Computed values

Compound  Symmetry  Theory  Formation enthalpy [eV per atom]
orthorhombic In2BiO2F5  Pnma, No. 62  r²SCAN+rVV10  -2.39
Bi2CdO4  P21/c  r²SCAN+rVV10  -1.30
hexagonal NbTa4C5  P63/mmc, No. 194  r2SCAN meta-GGA  -0.68
orthorhombic Al7LiAs6S2  Pbam, No. 55  r²SCAN+rVV10  -0.80
hexagonal ZnCu2LaCaSrSi3  P63mc, No. 186  r2SCAN meta-GGA  -0.55
Zn4PdO6  C2/m  HSE06 hybrid DFT  -1.10
Au4Ga3Sn3  P3m1  r2SCAN meta-GGA  -0.16
cubic Sc2GeSe4  Fd-3m, No. 227  r²SCAN+rVV10  -1.39
rhombohedral Co2SeS3  R-3, No. 148  r2SCAN meta-GGA  -0.40
tetragonal AlIn3Se4  I-42m, No. 121  r²SCAN+rVV10  -0.67
wurtzite-derived BeSiN2  -  r2SCAN meta-GGA  -1.39
trigonal ZnRu3  P-3m1, No. 164  r2SCAN meta-GGA  -0.01
La12Mo11O36  P-1  r²SCAN+U  -2.97
Zn2P2S6  P-1  r²SCAN+rVV10  -0.52
monoclinic WPdO4  C2/c, No. 15  r²SCAN+U  -1.54
monoclinic Ti3O7H2  Cm, No. 8  HSE06 hybrid DFT  -2.63
orthorhombic AlGa3Ba12Te2O24  Cmmm, No. 65  r²SCAN+rVV10  -2.67
Al3O4(OH)  Cc  r2SCAN meta-GGA  -2.92
monoclinic Bi5LaO9  Cm, No. 8  r²SCAN+rVV10  -1.70
triclinic K2H2C(OH)2  P-1, No. 2  r²SCAN+rVV10  -0.99
MgTiO2  P-6m2  r2SCAN meta-GGA  -2.71
monoclinic Be2ZnCdTe4  Pc, No. 7  r²SCAN+rVV10  -0.47
tetragonal Pd2Ru3Ta4  I4/mmm, No. 139  r2SCAN meta-GGA  -0.33
Rb6In2NHS5  P1  r²SCAN+rVV10  -1.05